HSE06 on r2SCAN geometries gives a Zn atom (with a share of the trapped electrons; neighbours O at 2.02, 2.03 and 2.07 Å; nearest metal Ga at 2.63 Å; 1.59 Å from the defect) at an O vacancy holding one H (charge -1; as H on metal; the missing O was bonded to 1 Ga and 2 Zn; nearest metals Zn at 1.3 Å, Zn at 1.6 Å, Ga at 1.7 Å, In at 3.1 Å and Zn at 3.5 Å) in a-InGaZnO₄ at a low density of 5.24 g/cm³ (remark: such values missed their lab check; a learned potential made the glass; metals trap two of the electrons, and in HSE06 such forms are almost never as stable as charge +1) a quadrupole coupling C_Q of ⁶⁷Zn of -15.9 MHz and a field-gradient asymmetry η of 0.47.